MoHfN2 in #59 | LDA (VWN) | density of electronic states g(E) within roughly 0.2 eV on either side of the Fermi level: 0.526 states/eV per atom
ZnCd3Se3Te in #8, uniaxial strain ε = +0.75% along [100] | PBEsol | lowest zone-center optical phonon frequency (negative if imaginary): 28.86 1/cm
NbCrBa2O6 in #225 | r²SCAN+SOC (remark: not the ground state) | calculated VBM–CBM gap: 1.8 eV
Ni2CrIn3O6 in #12 | HSE06 | total magnetic moment per atom: 0.4 μB per atom
MgRaAsH in #156 | PET-MAD-S 1.6 (machine-learned potential) | V/N: 25 Å³ per atom
ZnCd3STe3 in #156 | r2SCAN (remark: without LO-TO splitting) | highest-frequency Γ mode without LO–TO splitting: 270 1/cm
ZrSiC2 in #156 | PBEsol (remark: doubtful) | total (electronic + ionic) dielectric constant: 23
RhLaTe in #216 | PET-OMAD-S (machine-learned potential) | isotropic shear modulus μ (Hill approximation): 39.67 GPa | Young's modulus E in the Hill approximation: 105.1 GPa | elastic stiffness c11: 177.2 GPa | elastic stiffness c12: 61.03 GPa | elastic stiffness c44: 30.61 GPa | Hill-averaged Poisson ratio: 0.324